intermetallic Fe<sub>3</sub>Cu<sub>4</sub> in #146 (+3% biaxial strain parallel to (10-10)) was studied in GGA-PBEsol, where its total magnetic moment per atom equals 1.0 μB per atom.
ZnSb2SeSCl2 in Cm (on the lattice of HgSb2SeSCl2) was studied in r2SCANh, where its calculated direct band gap equals 1.433 eV and its optical transition energy (median) equals 3.946 eV.